DFT results

Mo2SSe3 (space group P-6m2), -1.5% biaxial strain in the (0001) plane, other dimensions held | PBE+D3(BJ) | mean distance to the nearest neighbour: 2.476 Å | shortest distance from Mo to its first shell of neighbours: 2.401 Å | longest distance from Mo to its first shell of neighbours: 2.519 Å
GaYN2 (space group P-4m2, no. 115) | r2SCAN | hole mass (harmonic mean over directions): 1.402 m_e
strontium disilicide (SrSi2) (space group P-3m1, no. 164) | PBEsol | lowest optical phonon at the zone centre (negative if imaginary): 156.1 cm⁻¹
Ni2Cu3Al2 (space group R3m, no. 160), biaxial ε∥ = -2%, (0001) plane | PET-OMat-S (machine-learned potential) | volume: 12.0 Å³/atom
CsTl2VF6 (space group R-3, no. 148) | r2SCAN | largest spin moment on one atom: 1.850 μB
lutetium fluoride (LuF3) (space group P-3m1, no. 164), -2.4% strain applied along the [0001] axis | HSE06@PBE | computed smallest direct gap: 10.10 eV
Sr2TiPbO6 (space group I4/m, no. 87) | PBE (remark: doubtful: it includes the strain energy of another functional's geometry) | formation energy: -2.37 eV/atom
GeSi5 (space group C2/m, no. 12), +1% strain applied along the [010] axis | Tersoff (force field) | energy relative to the unstrained cell: 0.903 meV/atom | uniaxial stress, positive in tension: 1.419 GPa
ordered Hg0.2Mg0.8Te (space group I-4, no. 82) | PET-OMat-S (machine-learned potential) | shear modulus (Hill average): 10.30 GPa | Young's modulus (Hill average): 28.00 GPa | elastic constant C11: 44.37 GPa | elastic constant C12: 25.81 GPa | elastic constant C13: 29.17 GPa | elastic constant C33: 41.25 GPa
wurtzite magnesium oxide | PBEsol | static dielectric constant: 6.0 [observed: MgO (phase not stated): static permittivity = 9.8 (single crystal, 80 K, at 8 GHz)]
CsSrBrCl2 (space group P4/mmm, no. 123) | PET-MAD-S 1.6 (machine-learned potential) | formation energy: -2.56 eV/atom
α-Hg3S2Cl2, at 2 GPa | PBE | lattice constant a: 8.985 Å | density: 6.746 g/cm³ | mean distance to the nearest neighbour: 2.555 Å | shortest distance from S to its first shell of neighbours: 2.432 Å | longest distance from S to its first shell of neighbours: 2.432 Å | change in volume: -6.894 % [observed: Hg3S2Cl2 (I213) at ambient pressure: density = 6.8 g/cm³ (single crystal); Hg3S2Cl2 (α, cubic, I213) at ambient pressure: a = 8.949 Å]
Heusler Co2MnGa (space group Fm-3m, no. 225) | PBEsol | lattice constant a: 5.633 Å | density: 9.011 g/cm³ | mean distance to the nearest neighbour: 2.439 Å | shortest distance from Co to its first shell of neighbours: 2.439 Å | longest distance from Co to its first shell of neighbours: 2.439 Å [observed: a = 5.767 Å (Heusler)]
rock-salt ZrC (space group Fm-3m) | LDA | density of states within about 0.2 eV of the Fermi level: 0.157 states/eV per atom | mean Fermi velocity: 5.548 10⁵ m/s
MoAsBr (space group R3m), at 0.5 GPa | r2SCAN+rVV10 | lowest optical phonon at the zone centre (negative if imaginary): 145.8 cm⁻¹
YScIn2Al2N6 (space group P3m1), +0.5% uniaxial strain along [0001] | PBEsol | electron effective mass: 0.51 m_e